{"compound": "SiS2", "space_group": "Pa-3", "method": "LDA", "total energy with respect to the P6322 structure [meV atom⁻¹]": 55.80}